Simulation summary

zinc-blende GaAs (space group F-43m), Sn on Ga's site next to interstitial H, charge +1, spin 1/2, about C3v symmetry, nucleus: As with 3 Ga at 2.47 Å and 1 Sn at 2.60 Å, 2.6 Å from the atom with the most spin, mean of 3 alike / PBEsol on HSE06 geometries (remark: this charge is never the stable one) / C_Q(⁷⁵As) 52.3 MHz / net unpaired spin inside the atomic Voronoi polyhedron 0.068 electrons